Computed values

the H_O defect, a single H in place of O, in a-InGaZnO4 (charge 0, with H bonded to Ga at 1.77 Å, In at 1.84 Å, In at 2.44 Å, and 2.32 Å from the nearest O) was studied in r2SCAN (remark: a learned potential made the glass), where its Bader charge of H equals -0.52 e.